First-principles data

[r2SCAN] orthorhombic AsB7N3P3 [Imm2, orthorhombic], under uniaxial strain of +1.6% in the [001] direction: longest center-to-vertex distance in the B coordination polyhedron = 1.971 angstrom, mean transverse strain ε_trans = -0.301 %
[PBEsol] orthorhombic B4Mn3 [Immm, orthorhombic], -0.8% equibiaxial strain in (100): longest center-to-vertex distance in the B coordination polyhedron = 1.748 angstrom, relative change in the (100) interplanar spacing = 0.696 %